La2Pd5Si2 (space group P4/mmm); r²SCAN; La 5d partial density of states at the Fermi level per eV per La atom: 0.55; La 4f partial density of states at the Fermi level per eV per La atom: 0.053; Pd 4d partial density of states at the Fermi level per eV per Pd atom: 0.22; Si 3p partial density of states at the Fermi level per eV per Si atom: 0.51
NbVSnC (space group P-3m1); r²SCAN; Nb 4d partial density of states at the Fermi level per eV per Nb atom: 0.67; V 3d partial density of states at the Fermi level per eV per V atom: 1.01; Sn 5s partial density of states at the Fermi level per eV per Sn atom: 0.041; Sn 5p partial density of states at the Fermi level per eV per Sn atom: 0.20; C 2p partial density of states at the Fermi level per eV per C atom: 0.098
MgHf4InC2 (space group P-6m2); r²SCAN; Hf 5d partial density of states at the Fermi level per eV per Hf atom: 0.56; In 5s partial density of states at the Fermi level per eV per In atom: 0.030; In 5p partial density of states at the Fermi level per eV per In atom: 0.15; C 2p partial density of states at the Fermi level per eV per C atom: 0.067
Cu3Au6Ga2 (space group P-1); r²SCAN; Cu 3d partial density of states at the Fermi level per eV per Cu atom: 0.091; Au 5d partial density of states at the Fermi level per eV per Au atom: 0.083; Ga 4s partial density of states at the Fermi level per eV per Ga atom: 0.12; Ga 4p partial density of states at the Fermi level per eV per Ga atom: 0.38
ordered Mg2.5Zn0.5Ga2 (space group P4/mmm); r²SCAN; Zn 3d partial density of states at the Fermi level per eV per Zn atom: 0.005; Ga 4s partial density of states at the Fermi level per eV per Ga atom: 0.098; Ga 4p partial density of states at the Fermi level per eV per Ga atom: 0.42
CrNiPt14 (space group P4/mmm); r²SCAN; Cr 3d partial density of states at the Fermi level per eV per Cr atom: 1.58; Ni 3d partial density of states at the Fermi level per eV per Ni atom: 1.35; Pt 5d partial density of states at the Fermi level per eV per Pt atom: 1.26
Zr2Pt9Zn (space group P4/mmm); r²SCAN; Zr 4d partial density of states at the Fermi level per eV per Zr atom: 0.15; Pt 5d partial density of states at the Fermi level per eV per Pt atom: 0.63; Zn 3d partial density of states at the Fermi level per eV per Zn atom: 0.006
SrAg2MnBr8 (space group P2/m); r2SCAN+U+rVV10; Ag 4d partial density of states at the Fermi level per eV per Ag atom: 0.49; Sr 4d partial density of states at the Fermi level per eV per Sr atom: 0.017; Mn 3d partial density of states at the Fermi level per eV per Mn atom: 0.37; Br 4p partial density of states at the Fermi level per eV per Br atom: 0.44
BaTi8S16 (space group P-3m1); r2SCAN+rVV10; Ba 5d partial density of states at the Fermi level per eV per Ba atom: 0.078; Ti 3d partial density of states at the Fermi level per eV per Ti atom: 1.05; S 3p partial density of states at the Fermi level per eV per S atom: 0.10
CaScB12 (space group P4/mmm); r²SCAN; Ca 3d partial density of states at the Fermi level per eV per Ca atom: 0.057; Sc 3d partial density of states at the Fermi level per eV per Sc atom: 0.86; B 2p partial density of states at the Fermi level per eV per B atom: 0.034
La2Au3Zn4In (space group P-4m2); r²SCAN; La 5d partial density of states at the Fermi level per eV per La atom: 1.33; La 4f partial density of states at the Fermi level per eV per La atom: 0.14; Au 5d partial density of states at the Fermi level per eV per Au atom: 0.084; Zn 3d partial density of states at the Fermi level per eV per Zn atom: 0.010; In 5s partial density of states at the Fermi level per eV per In atom: 0.056; In 5p partial density of states at the Fermi level per eV per In atom: 0.61
In3SnO6 (space group R-3); r²SCAN; In 5s partial density of states at the Fermi level per eV per In atom: 0.082; In 5p partial density of states at the Fermi level per eV per In atom: 0.043; Sn 5s partial density of states at the Fermi level per eV per Sn atom: 0.051; Sn 5p partial density of states at the Fermi level per eV per Sn atom: 0.026; O 2p partial density of states at the Fermi level per eV per O atom: 0.045
ScZr2Ni9 (space group R-3m); r²SCAN; Sc 3d partial density of states at the Fermi level per eV per Sc atom: 0.43; Zr 4d partial density of states at the Fermi level per eV per Zr atom: 0.52; Ni 3d partial density of states at the Fermi level per eV per Ni atom: 0.85
BaCu4Ge2 (space group Cmmm); r²SCAN; Ba 5d partial density of states at the Fermi level per eV per Ba atom: 0.40; Cu 3d partial density of states at the Fermi level per eV per Cu atom: 0.13; Ge 4s partial density of states at the Fermi level per eV per Ge atom: 0.040; Ge 4p partial density of states at the Fermi level per eV per Ge atom: 0.62
ScZrRu (space group Ima2); r²SCAN; Sc 3d partial density of states at the Fermi level per eV per Sc atom: 0.85; Zr 4d partial density of states at the Fermi level per eV per Zr atom: 1.27; Ru 4d partial density of states at the Fermi level per eV per Ru atom: 0.35
LaAu2InSn (space group P4/nmm); r²SCAN; Sn 5p partial density of states at the Fermi level per eV per Sn atom: 0.33
SrNiGa (space group C2/m); r²SCAN; Sr 4d partial density of states at the Fermi level per eV per Sr atom: 0.42; Ni 3d partial density of states at the Fermi level per eV per Ni atom: 0.59; Ga 4s partial density of states at the Fermi level per eV per Ga atom: 0.049; Ga 4p partial density of states at the Fermi level per eV per Ga atom: 0.58
Sr2U3S8 (space group C2/m); r2SCAN+rVV10; Sr 4d partial density of states at the Fermi level per eV per Sr atom: 0.017; U 6d partial density of states at the Fermi level per eV per U atom: 0.12; U 5f partial density of states at the Fermi level per eV per U atom: 1.08; S 3p partial density of states at the Fermi level per eV per S atom: 0.028
SrCa3Ru4O12 (space group Pm); r²SCAN; Sr 4d partial density of states at the Fermi level per eV per Sr atom: 0.027; Ca 3d partial density of states at the Fermi level per eV per Ca atom: 0.028; Ru 4d partial density of states at the Fermi level per eV per Ru atom: 1.15; O 2p partial density of states at the Fermi level per eV per O atom: 0.16
Ag3Zn4F12 (space group Im-3); r²SCAN; Ag 4d partial density of states at the Fermi level per eV per Ag atom: 3.39; Zn 3d partial density of states at the Fermi level per eV per Zn atom: 0.032; F 2p partial density of states at the Fermi level per eV per F atom: 0.34
NiZn2Al6 (space group P-62m); r²SCAN; Ni 3d partial density of states at the Fermi level per eV per Ni atom: 0.18; Zn 3d partial density of states at the Fermi level per eV per Zn atom: 0.012; Al 3p partial density of states at the Fermi level per eV per Al atom: 0.21
RaCuOsO5 (space group C2/c); r2SCAN+U; Ra 6d partial density of states at the Fermi level per eV per Ra atom: 0.033; Cu 3d partial density of states at the Fermi level per eV per Cu atom: 0.13; Os 5d partial density of states at the Fermi level per eV per Os atom: 0.62; O 2p partial density of states at the Fermi level per eV per O atom: 0.14
Ni3Pt2Ga8 (space group Cmmm); r²SCAN; Ni 3d partial density of states at the Fermi level per eV per Ni atom: 0.50; Pt 5d partial density of states at the Fermi level per eV per Pt atom: 0.21; Ga 4s partial density of states at the Fermi level per eV per Ga atom: 0.060; Ga 4p partial density of states at the Fermi level per eV per Ga atom: 0.26
SnBiAs (space group C2/m); r2SCAN+rVV10; Sn 5s partial density of states at the Fermi level per eV per Sn atom: 0.13; Sn 5p partial density of states at the Fermi level per eV per Sn atom: 0.22; Bi 6s partial density of states at the Fermi level per eV per Bi atom: 0.037; Bi 6p partial density of states at the Fermi level per eV per Bi atom: 0.49; As 4s partial density of states at the Fermi level per eV per As atom: 0.035; As 4p partial density of states at the Fermi level per eV per As atom: 0.48
La4Y5 (space group I4/mmm); r²SCAN; La 5d partial density of states at the Fermi level per eV per La atom: 0.97; La 4f partial density of states at the Fermi level per eV per La atom: 0.093; Y 4d partial density of states at the Fermi level per eV per Y atom: 0.63
Ta2Pd9Sn (space group P4/mmm); r²SCAN; Ta 5d partial density of states at the Fermi level per eV per Ta atom: 1.36; Pd 4d partial density of states at the Fermi level per eV per Pd atom: 0.29; Sn 5s partial density of states at the Fermi level per eV per Sn atom: 0.010; Sn 5p partial density of states at the Fermi level per eV per Sn atom: 1.11
Fe2MoSi (space group P4/mmm); r²SCAN; Fe 3d partial density of states at the Fermi level per eV per Fe atom: 0.27; Mo 4d partial density of states at the Fermi level per eV per Mo atom: 0.27; Si 3p partial density of states at the Fermi level per eV per Si atom: 0.070
MgCu4ZnAl2 (space group P4/mmm); r²SCAN; Cu 3d partial density of states at the Fermi level per eV per Cu atom: 0.052; Zn 3d partial density of states at the Fermi level per eV per Zn atom: 0.007; Al 3p partial density of states at the Fermi level per eV per Al atom: 0.33
CsCl-type IrGa (space group Pm-3m); r²SCAN; Ir 5d partial density of states at the Fermi level per eV per Ir atom: 0.35; Ga 4s partial density of states at the Fermi level per eV per Ga atom: 0.057; Ga 4p partial density of states at the Fermi level per eV per Ga atom: 0.074
La2IrPd3As4 (space group P-4m2); r²SCAN; La 5d partial density of states at the Fermi level per eV per La atom: 0.34; La 4f partial density of states at the Fermi level per eV per La atom: 0.070; Ir 5d partial density of states at the Fermi level per eV per Ir atom: 0.79; Pd 4d partial density of states at the Fermi level per eV per Pd atom: 0.20; As 4s partial density of states at the Fermi level per eV per As atom: 0.025; As 4p partial density of states at the Fermi level per eV per As atom: 0.24
HfPt5Sb (space group P4/mmm); r²SCAN; Hf 5d partial density of states at the Fermi level per eV per Hf atom: 0.34; Pt 5d partial density of states at the Fermi level per eV per Pt atom: 0.28; Sb 5s partial density of states at the Fermi level per eV per Sb atom: 0.12; Sb 5p partial density of states at the Fermi level per eV per Sb atom: 0.23
NbAlB (space group Cmcm); r²SCAN; Nb 4d partial density of states at the Fermi level per eV per Nb atom: 0.85; Al 3p partial density of states at the Fermi level per eV per Al atom: 0.16; B 2p partial density of states at the Fermi level per eV per B atom: 0.072